r2SCAN + transition-state theory with r2SCAN vibrations gives Al₃V (space group #139) (0.2 at.% excess Al, D022 structure) (remark: this method missed its lab check on diffusion in compounds; uses lower magnetic states in which it wasn't relaxed; a lower path may exist) an activation energy for net-transport (non-tracer) diffusion of V in the basal plane at 300 °C of 3.77 eV, a log10 of the mass-transport (not tracer) diffusion coefficient of V in cm²/s at 100 °C in the basal plane of -52.7, a log10 of the mass-transport (not tracer) diffusion coefficient of V in cm²/s at 300 °C in the basal plane of -34.9, a log10 of the mass-transport (not tracer) diffusion coefficient of V in cm²/s at 400 °C in the basal plane of -30.0, a basal-plane Arrhenius prefactor of the net-transport diffusivity of V, not tracer of 0.02 cm²/s and an activation volume for net-transport (non-tracer) diffusion of V in the basal plane of 0.47 atomic volumes.
RPBE gives the Wᵢ defect in NiSi₂ (space group #225) (remark: not checked against measurements; the real crystal may never be dilute in its defects) a ΔEf relative to the most stable W site (Ni-rich limit set by E_f = 0 for a native defect) of 0.00 eV, a ΔEf relative to the most stable W site (Si-rich limit set by E_f = 0 for a native defect) of 1.00 eV and a relative formation energy of W (most stable site = 0) at chemical potentials midway between the two limits of 0.34 eV.
transition-state theory on optB88-vdW//r2SCAN+rVV10 gives the reaction O-H* + Ru(EtCp)(NC4H4) → O-Ru(EtCp)* + pyrrole (Ru(EtCp)(NC4H4) = (ethylcyclopentadienyl)(pyrrolyl)ruthenium) at a full inhibitor layer of bis(dimethylamino)dimethylsilane (bound by SiMe2(NMe2)2 + H* → SiC4H12N* + C2H7N; 2.1 per nm²) on OH-terminated amorphous SiO₂ (4.1 OH nm⁻²) (1.45 nm² cell, gas at 10 Pa) (remark: not checked against measurements; one patch of a glass that a learned potential made; the slab has a lower form; with estimated vibrations) a −kB d ln k_des/d(1/T) of the gaseous product at 250 °C of 0.82 eV and a log10 of the desorption rate constant of the gaseous product in s⁻¹ at 250 °C of 9.8.
HSE06 predicts that carbon-doped Hf₀.₅Zr₀.₅O₂ in the polar Pca2_1 phase, C on 12.5% of cation sites (stress-free, one quasi-random Hf14Zr14C4O64 cell, single domain, axis 1 the long one and 3 along the polarization as counted from fluorite) (remark: not checked against measurements; uncertain, as one strain is very soft; functionals disagree widely) has a piezoelectric charge constant d33 of 0.3 pm/V.